crystal  space group  case  experiment  method  remark  result
(11-20) MoZr3N4 surface  #187  thickness t = 6.2 Å  -  r2SCAN meta-GGA  doubtful: it includes the strain energy of another functional's geometry  γ_surf 1.94 J/m2
Zn8Cd2S8TeSe  #6  -  -  PET-MAD-S 1.6 (machine-learned potential)  -  mean atomic volume 21.8 Å^3/atom
(110) zinc-blende mercury(II) selenide surface  -  thickness t = 17.4 Å  HgSe (F-43m): ionisation energy 5.8 eV (photoelectric threshold)  r²SCAN+rVV10  -  VBM depth below vacuum 5.48 eV
(100) ordered W0.4Mo0.6 surface  #12  thickness t = 12.9 Å  -  DFT (PBE)  -  γ_surf 3.03 J/m2